Simulation summary

Rb2S in Fm-3m (on the lattice of K2S) was studied in GW (G0W0 from PBE), where its calculated band gap equals 3.80 eV. In3P2As in I-4m2 (+1.6% biaxial strain in the (100) plane) was studied in HSE06, where its calculated band gap equals 0.80 eV.